First-principles data

a Si dangling bond (backed by two O and one Si) with added CH3 near the interface of SiO2 on Si(001) (model 2), 0.9 Å into the amorphous SiO2 from interface 1; HISS (remark: one site in one model; the defect moves or rebonds away from this site; the site was built around H, so may be tight; a lower structure may be missing; its depth differs with its charge; not checked against measurements); binding energy (positive if bound) relative to a free CH3 radical (Fermi level at the VBM of Si) 1.51 eV; binding energy (positive if bound) relative to a free CH3 radical (Fermi level at mid-gap of Si) 2.21 eV; binding energy (positive if bound) relative to a free CH3 radical (Fermi level at the CBM of Si) 2.91 eV
a Si dangling bond (backed by three Si) with added CH3 near the interface of HfO2 on Si(001), 0.6 Å into the Si from interface 1, the upper (001) face of Si against HfO2; HISS (remark: one site in one model; a nearby site is lower; a lower state of another sort isn't counted; the site was built around H, so may be tight; a lower structure may be missing; its depth differs with its charge; not checked against measurements); binding energy (positive if bound) relative to a free CH3 radical (Fermi level at the VBM of Si) 1.91 eV